Relaxed structures from a DFT study of Sn on Ga's site at the As core of the 90° Shockley partial in GaAs (F-43m)

They can include metastable forms and reference structures, such as a clean host or a free molecule. Learned potentials proposed many of the starting structures, and made any amorphous part.

The defect in the dipole's cell (As288Ga287Sn, charge +1), relaxed in r2SCAN:
576
Lattice="19.6274 -19.6999 0.0151 21.968 19.6999 -0.0305 0 0 16.0337" pbc="T T T"
As 20.433 -16.825 0.011
Ga 22.726 -15.997 0.01
As 15.683 -13.527 0.011
As 22.624 -13.54 0.007
Ga 18.008 -12.707 0.012
As 10.982 -10.242 0.022
As 17.971 -10.248 0.008
Ga 20.293 -9.434 0.006
As 20.325 -6.975 0.006
As 27.196 -6.997 -0.001
Ga 22.641 -6.155 0.002
Ga 29.499 -6.218 0.019
Ga 8.596 -6.111 0.017
Ga 15.706 -6.137 0
As 29.547 -3.755 0.013
As 36.243 -3.814 -0.001
As 8.504 -3.657 0.017
As 22.762 -3.693 0
Ga 3.812 -2.864 0.014
Ga 18.191 -2.868 0
Ga 25.079 -2.867 -0.007
As 18.533 -0.424 0
Ga 1.11 0.417 0.023
As 35.446 2.83 0.009
As 21.138 2.871 -0.005
Ga 16.64 3.747 -0.002
Ga 23.464 3.712 -0.007
Ga 37.771 3.717 -0.011
As 30.594 6.135 0.035
As 16.71 6.182 0.004
As 23.578 6.165 -0.003
Ga 19.002 6.987 -0.003
Ga 25.904 6.984 0.003
Ga 32.94 6.973 0.005
As 12.132 9.404 -0.014
As 19.024 9.433 0.003
As 25.945 9.442 -0.002
Ga 14.429 10.193 0.024
Ga 21.319 10.263 -0.006
Ga 28.268 10.27 0.011
As 21.282 12.718 -0.009
As 28.246 12.731 -0.006
Ga 16.694 13.442 -0.006
Ga 23.584 13.545 -0.012
As 23.475 16 -0.021
Ga 18.862 16.792 -0.016
As 3.448 -0.414 0.077
Ga 7.909 0.397 0.057
Ga 30.543 3.661 0.122
As 14.406 12.636 0.068
Ga 31.864 -3.089 0.225
Ga 13.888 0.615 0.268
As 32.436 -0.708 0.86
Ga 11.644 0.606 1.302
As 34.758 -0.63 1.774
Ga 12.181 -6.045 1.943
As 12.242 -3.566 1.851
Ga 24.319 0.429 1.933
As 10.969 2.927 1.894
Ga 8.704 7.004 1.944
As 16.985 -16.814 2.015
Ga 19.293 -15.981 2.016
As 19.173 -13.531 2.013
As 26.046 -13.509 1.988
Ga 14.477 -12.736 2.017
Ga 21.481 -12.714 2.009
As 14.468 -10.257 2.009
As 21.441 -10.26 2.007
As 28.305 -10.264 1.988
Ga 30.614 -9.519 2.001
Ga 9.817 -9.379 2.031
Ga 16.805 -9.429 2.014
Ga 23.743 -9.436 2.006
As 30.604 -7.089 2.008
As 16.842 -6.963 2.019
As 23.768 -6.983 2.005
As 9.829 -6.891 2.016
Ga 19.179 -6.152 2.011
Ga 26.072 -6.179 2.001
As 5.025 -3.667 2.027
As 19.306 -3.692 2.016
As 26.163 -3.72 1.998
Ga 35.121 -3.059 2.017
Ga 21.641 -2.858 2.001
Ga 28.464 -2.938 2.018
Ga 14.686 -2.808 1.978
As 28.786 -0.477 1.95
As 21.969 -0.41 1.983
Ga 17.5 0.41 2.03
Ga 39.289 0.436 1.983
As 4.238 2.871 1.999
As 17.715 2.867 2.003
As 24.629 2.876 1.987
Ga 34.16 3.589 2.016
Ga 20.015 3.698 2.002
Ga 26.994 3.68 2.003
Ga 6.494 3.751 1.96
Ga 13.211 3.815 1.968
As 27.083 6.147 2.001
As 34.102 6.083 1.997
As 13.269 6.234 2
As 20.126 6.152 2.002
Ga 15.573 6.977 2.009
Ga 22.431 6.989 2.002
Ga 29.425 6.964 2.049
As 15.581 9.414 2.025
As 22.471 9.446 2.001
As 29.46 9.445 2.016
Ga 17.871 10.231 2.009
Ga 24.783 10.275 2.001
As 17.836 12.679 2.011
As 24.761 12.735 1.996
Ga 20.12 13.519 1.998
Ga 27.078 13.574 2.001
As 20.01 15.973 1.988
Ga 22.29 16.816 1.983
As 21.967 19.273 1.989
Ga 32.892 -6.33 2.119
Ga 7.347 -2.79 2.063
As 15.211 -0.399 2.059
Ga 4.649 0.424 2.065
As 31.706 2.784 2.137
As 7.032 -0.338 2.202
As 32.866 -3.893 2.255
Ga 31.001 0.43 2.502
As 11.755 -0.361 3.632
Ga 11.194 -2.749 3.912
As 38.088 -0.431 3.92
Ga 27.636 0.408 3.905
Ga 35.717 0.424 3.905
Ga 9.858 3.797 3.923
As 9.846 6.228 3.941
As 20.441 -16.823 4.019
Ga 22.735 -15.994 4.021
As 15.679 -13.537 4.016
As 22.62 -13.545 4.014
Ga 18.005 -12.714 4.015
Ga 24.912 -12.725 4.007
As 10.982 -10.255 4.026
As 17.974 -10.257 4.013
As 24.865 -10.278 4.007
Ga 27.16 -9.484 3.997
Ga 13.307 -9.381 4.005
Ga 20.293 -9.44 4.011
As 20.328 -6.983 4.01
As 27.157 -7.049 4.005
As 13.325 -6.895 3.983
Ga 29.465 -6.343 4.012
Ga 22.64 -6.156 4.007
Ga 15.683 -6.107 4.02
Ga 8.674 -5.995 4.027
As 29.458 -3.924 4.002
As 36.246 -3.778 4.042
As 22.758 -3.699 4.002
As 15.779 -3.642 4.029
As 8.701 -3.49 4.031
Ga 3.787 -2.875 4.02
Ga 25.069 -2.877 3.998
Ga 18.161 -2.849 4.017
As 3.446 -0.421 4.019
As 25.341 -0.422 3.971
Ga 1.133 0.424 3.999
Ga 14.054 0.394 4.046
Ga 20.868 0.421 4.021
As 28.142 2.832 4.023
As 14.284 2.867 3.955
As 21.151 2.871 4.002
As 35.42 2.862 3.999
As 7.574 2.996 3.989
Ga 16.578 3.679 4
Ga 23.478 3.707 3.995
Ga 37.761 3.708 3.98
As 16.68 6.134 4.011
As 23.592 6.167 3.999
Ga 12.136 7.009 4.002
Ga 18.978 6.957 4.006
Ga 25.918 6.995 4.002
Ga 32.939 6.955 4.011
As 12.128 9.438 4.009
As 19.011 9.409 4.008
As 25.967 9.463 4.001
Ga 14.439 10.181 4.039
Ga 21.307 10.249 4.005
Ga 28.296 10.312 4.011
As 21.273 12.705 4.002
As 28.306 12.793 4
Ga 16.692 13.469 4.023
Ga 23.573 13.533 3.997
As 23.458 15.987 3.989
Ga 18.859 16.814 3.985
As 18.522 -0.406 4.074
Ga 30.558 3.625 4.135
As 30.593 6.108 4.073
As 14.426 12.612 4.083
Ga 31.664 -3.049 4.248
Ga 8.071 0.607 4.288
As 31.144 -0.642 4.789
Ga 10.309 0.597 5.327
As 28.839 -0.624 5.765
As 34.776 -0.481 5.932
Ga 39.258 0.423 5.935
As 10.94 2.92 5.905
As 16.962 -16.822 6.017
Ga 19.277 -15.993 6.021
As 19.163 -13.539 6.022
As 26.045 -13.506 6.025
Ga 14.512 -12.694 6.019
Ga 21.473 -12.723 6.02
As 21.432 -10.268 6.018
As 28.308 -10.264 6.001
As 14.487 -10.229 6.006
Ga 30.609 -9.492 6.029
Ga 9.816 -9.385 6.029
Ga 16.82 -9.42 6.015
Ga 23.734 -9.447 6.01
As 30.603 -7.06 6.038
As 16.856 -6.962 6.009
As 23.754 -6.996 6.012
As 9.828 -6.897 6.028
Ga 19.189 -6.152 6.013
Ga 26.057 -6.208 6.01
Ga 12.177 -6.048 6.007
As 26.123 -3.76 6.01
As 5.001 -3.696 6.015
As 19.316 -3.697 6.008
As 12.23 -3.563 6.005
Ga 28.418 -3.03 5.985
Ga 21.65 -2.865 6.008
Ga 35.081 -2.947 6.021
Ga 7.308 -2.809 6.014
As 21.983 -0.418 6.016
Ga 24.296 0.441 5.994
As 4.235 2.877 6.013
As 17.693 2.863 6.01
As 24.614 2.885 6.006
Ga 13.231 3.707 5.969
Ga 20.008 3.686 6.003
Ga 26.966 3.706 5.999
Ga 34.234 3.701 6.038
Ga 6.5 3.753 6.018
As 20.121 6.144 6.008
As 13.256 6.157 5.99
As 27.073 6.165 6.011
As 34.156 6.161 6.01
Ga 15.553 6.95 6.017
Ga 8.709 6.996 5.962
Ga 22.429 6.977 6.003
Ga 29.413 6.984 6.046
As 15.575 9.392 6.039
As 22.468 9.435 6.006
As 29.455 9.458 6.021
Ga 17.868 10.213 6.013
Ga 24.78 10.261 6.004
As 17.843 12.66 6.013
As 24.751 12.719 6
Ga 20.119 13.526 6.004
Ga 27.066 13.552 5.997
As 20.01 15.985 5.993
Ga 22.292 16.826 5.992
As 21.979 19.286 5.967
Ga 32.897 -6.3 6.092
Ga 14.642 -2.78 6.056
As 6.752 -0.401 6.095
Ga 4.473 0.415 6.056
Ga 17.323 0.418 6.07
As 31.908 2.832 6.146
As 32.87 -3.862 6.172
As 14.931 -0.332 6.196
Ga 32.552 0.453 6.457
As 10.199 -0.388 7.636
Ga 10.816 -2.774 7.912
As 25.495 -0.421 7.935
Ga 27.877 0.425 7.888
Ga 35.933 0.395 7.883
Ga 9.873 3.766 7.925
As 20.433 -16.824 8.027
Ga 22.726 -15.996 8.027
As 15.682 -13.527 8.026
As 22.625 -13.539 8.024
Ga 18.006 -12.706 8.028
Ga 24.908 -12.682 8.016
As 10.981 -10.244 8.037
As 17.971 -10.247 8.024
As 24.878 -10.238 8.016
Ga 13.316 -9.409 8.014
Ga 20.292 -9.434 8.022
Ga 27.182 -9.444 8.004
As 20.325 -6.975 8.022
As 27.199 -6.994 8.015
As 13.356 -6.939 7.99
Ga 22.641 -6.154 8.018
Ga 29.502 -6.21 8.034
Ga 8.596 -6.111 8.033
Ga 15.706 -6.137 8.017
As 36.231 -3.798 8.005
As 8.504 -3.657 8.034
As 15.832 -3.683 8.011
As 22.761 -3.693 8.017
As 29.558 -3.749 8.026
Ga 3.813 -2.863 8.031
Ga 18.19 -2.868 8.016
Ga 25.078 -2.865 8.008
As 18.532 -0.424 8.016
As 38.227 -0.436 7.968
Ga 1.111 0.418 8.039
Ga 20.849 0.422 7.998
As 35.446 2.83 8.018
As 7.629 2.877 7.999
As 21.137 2.87 8.011
As 28.177 2.862 7.978
As 14.359 2.997 8.007
Ga 16.64 3.746 8.016
Ga 23.463 3.711 8.006
Ga 37.761 3.718 8.004
As 30.598 6.117 8.043
As 9.841 6.2 7.961
As 16.71 6.181 8.022
As 23.578 6.165 8.013
Ga 12.138 6.972 7.991
Ga 19.002 6.986 8.014
Ga 25.904 6.983 8.015
Ga 32.936 6.97 8.012
As 12.133 9.404 8.003
As 19.024 9.432 8.019
As 25.945 9.442 8.014
Ga 14.429 10.194 8.041
Ga 21.319 10.263 8.011
Ga 28.268 10.271 8.024
As 21.282 12.718 8.008
As 28.246 12.732 8.01
Ga 16.689 13.457 8.008
Ga 23.584 13.545 8.005
As 23.476 16 7.996
Ga 18.852 16.798 7.998
As 3.449 -0.414 8.094
Ga 7.909 0.397 8.075
Ga 30.573 3.635 8.085
As 14.406 12.635 8.081
Ga 31.865 -3.023 8.226
Ga 13.888 0.615 8.285
As 32.43 -0.631 8.73
Ga 11.644 0.606 9.319
As 34.722 -0.62 9.755
As 12.242 -3.566 9.868
Ga 24.315 0.429 9.944
As 10.97 2.927 9.911
As 16.986 -16.813 10.026
Ga 19.293 -15.981 10.032
As 19.173 -13.531 10.028
As 26.046 -13.509 10.004
Ga 14.477 -12.735 10.031
Ga 21.481 -12.714 10.026
As 14.468 -10.256 10.025
As 21.441 -10.26 10.023
As 28.305 -10.263 10.004
Ga 30.614 -9.519 10.017
Ga 9.817 -9.379 10.044
Ga 16.805 -9.429 10.03
Ga 23.743 -9.436 10.023
As 30.604 -7.089 10.023
As 16.842 -6.963 10.035
As 23.768 -6.983 10.021
As 9.83 -6.891 10.033
Ga 19.179 -6.152 10.028
Ga 26.071 -6.179 10.016
Ga 12.181 -6.045 9.959
As 5.026 -3.667 10.044
As 19.305 -3.692 10.033
As 26.162 -3.72 10.013
Ga 35.109 -3.041 10.023
Ga 21.64 -2.859 10.017
Ga 28.463 -2.939 10.022
Ga 14.686 -2.808 9.995
As 28.77 -0.474 9.955
As 21.966 -0.41 9.999
Ga 17.5 0.41 10.047
Ga 39.283 0.435 9.983
As 4.238 2.871 10.016
As 17.715 2.866 10.02
As 24.626 2.875 10
Ga 34.159 3.592 10.015
Ga 20.016 3.697 10.019
Ga 26.991 3.68 10.002
Ga 6.494 3.751 9.977
Ga 13.211 3.815 9.985
As 27.082 6.147 10.014
As 34.102 6.086 10.007
As 13.27 6.234 10.017
As 20.126 6.152 10.019
Ga 8.704 7.004 9.961
Ga 15.573 6.977 10.026
Ga 22.431 6.988 10.018
Ga 29.425 6.963 10.046
As 15.581 9.414 10.041
As 22.471 9.446 10.017
As 29.46 9.445 10.028
Ga 17.871 10.232 10.023
Ga 24.784 10.275 10.017
As 17.835 12.68 10.02
As 24.761 12.735 10.012
Ga 20.119 13.52 10.013
Ga 27.079 13.574 10.018
As 20.008 15.975 9.999
Ga 22.288 16.816 9.998
As 21.962 19.273 10.002
Ga 32.89 -6.321 10.126
Ga 7.347 -2.79 10.081
As 15.211 -0.399 10.076
Ga 4.65 0.424 10.082
As 31.701 2.791 10.139
As 32.86 -3.886 10.241
As 7.032 -0.338 10.219
Ga 31.008 0.429 10.402
As 11.756 -0.362 11.649
Ga 11.194 -2.749 11.929
As 38.089 -0.43 11.929
Ga 27.626 0.41 11.909
Ga 35.72 0.432 11.857
Ga 9.858 3.797 11.94
As 20.441 -16.823 12.035
Ga 22.735 -15.995 12.038
As 15.68 -13.537 12.03
As 22.619 -13.545 12.031
Ga 18.007 -12.714 12.03
Ga 24.911 -12.726 12.024
As 10.982 -10.252 12.042
As 17.974 -10.257 12.029
As 24.864 -10.279 12.024
Ga 27.159 -9.487 12.013
Ga 13.308 -9.38 12.021
Ga 20.294 -9.44 12.027
As 27.153 -7.052 12.021
As 20.328 -6.983 12.026
As 13.325 -6.894 11.999
Ga 29.462 -6.351 12.026
Ga 22.64 -6.156 12.023
Ga 15.683 -6.106 12.037
Ga 8.674 -5.996 12.044
As 29.448 -3.931 12.014
As 36.247 -3.783 12.039
As 22.757 -3.7 12.018
As 15.78 -3.641 12.046
As 8.701 -3.49 12.048
Ga 3.786 -2.876 12.036
Ga 25.068 -2.877 12.013
Ga 18.161 -2.849 12.034
As 3.444 -0.421 12.035
As 25.334 -0.422 11.986
Ga 1.13 0.423 12.012
Ga 20.869 0.421 12.038
As 28.124 2.835 12.034
As 14.284 2.867 11.972
As 21.151 2.872 12.019
As 35.42 2.867 12.003
As 7.574 2.996 12.006
Ga 16.578 3.679 12.018
Ga 23.479 3.707 12.01
Ga 37.768 3.708 11.993
As 16.68 6.134 12.028
As 9.846 6.229 11.957
As 23.592 6.167 12.016
Ga 12.136 7.009 12.019
Ga 18.978 6.957 12.022
Ga 25.919 6.996 12.015
Ga 32.943 6.96 12.018
As 12.128 9.438 12.025
As 19.011 9.409 12.023
As 25.968 9.463 12.017
Ga 21.307 10.249 12.021
Ga 28.297 10.31 12.025
As 21.273 12.705 12.017
As 28.306 12.792 12.016
Ga 16.693 13.464 12.032
Ga 23.573 13.533 12.013
As 23.457 15.987 12.004
Ga 18.86 16.813 11.996
As 18.523 -0.406 12.091
Ga 14.054 0.394 12.063
Ga 30.515 3.653 12.091
As 30.589 6.128 12.083
Ga 14.437 10.183 12.054
As 14.424 12.615 12.093
Ga 31.669 -3.097 12.241
Ga 8.071 0.607 12.305
As 31.079 -0.68 12.7
Ga 10.309 0.597 13.343
As 28.818 -0.625 13.777
As 34.906 -0.515 13.939
Ga 39.259 0.424 13.947
As 10.94 2.92 13.921
As 16.962 -16.823 14.033
Ga 19.279 -15.994 14.037
As 19.163 -13.54 14.038
As 26.044 -13.506 14.041
Ga 14.524 -12.685 14.035
Ga 21.473 -12.724 14.037
As 21.432 -10.268 14.035
As 28.308 -10.265 14.018
As 14.49 -10.223 14.023
Ga 30.609 -9.494 14.046
Ga 9.817 -9.385 14.047
Ga 16.824 -9.417 14.032
Ga 23.733 -9.448 14.026
As 16.857 -6.96 14.026
As 23.753 -6.997 14.029
As 9.829 -6.896 14.045
Ga 19.191 -6.151 14.029
Ga 26.056 -6.211 14.027
Ga 12.177 -6.048 14.024
As 26.119 -3.763 14.027
As 5 -3.697 14.032
As 19.317 -3.696 14.025
As 12.23 -3.563 14.022
Ga 28.415 -3.037 13.999
Ga 35.102 -3.003 14.039
Ga 21.651 -2.864 14.025
Ga 7.308 -2.809 14.031
As 21.985 -0.417 14.034
Ga 24.298 0.442 14.012
As 4.234 2.876 14.03
As 17.694 2.863 14.027
As 24.613 2.886 14.024
Ga 13.231 3.707 13.986
Ga 20.009 3.686 14.02
Ga 26.96 3.712 14.016
Ga 34.281 3.731 14.049
Ga 6.5 3.753 14.035
As 20.121 6.145 14.025
As 13.256 6.157 14.007
As 27.07 6.169 14.029
As 34.163 6.182 14.027
Ga 8.709 6.995 13.979
Ga 15.553 6.951 14.033
Ga 22.43 6.977 14.02
As 22.468 9.435 14.023
As 29.454 9.461 14.039
Ga 17.869 10.211 14.028
Ga 24.781 10.26 14.021
As 17.843 12.658 14.026
As 24.751 12.718 14.016
Ga 20.119 13.524 14.019
Ga 27.066 13.551 14.014
As 20.01 15.985 14.006
Ga 22.293 16.825 14.007
As 21.978 19.285 13.983
As 30.602 -7.06 14.055
Ga 32.899 -6.309 14.107
Ga 14.642 -2.78 14.073
As 6.75 -0.401 14.111
Ga 4.471 0.414 14.072
Ga 17.323 0.418 14.088
Ga 29.407 6.989 14.065
As 15.575 9.394 14.054
As 32.871 -3.863 14.186
As 14.931 -0.332 14.214
As 31.887 2.991 14.151
Sn 32.547 0.466 14.505
As 10.199 -0.388 15.653
Ga 10.816 -2.774 15.929
Ga 27.879 0.427 15.929
Ga 35.966 0.4 15.937
Ga 9.873 3.766 15.941
Ga 24.907 -12.683 16.033
As 24.877 -10.239 16.033
Ga 13.318 -9.408 16.032
Ga 27.181 -9.447 16.022
As 13.356 -6.938 16.007
As 15.833 -3.682 16.028
As 25.498 -0.422 15.953
As 38.249 -0.439 15.993
Ga 20.851 0.422 16.016
As 7.629 2.877 16.015
As 28.167 2.865 16
As 14.359 2.997 16.023
As 9.84 6.2 15.978
Ga 12.138 6.971 16.008
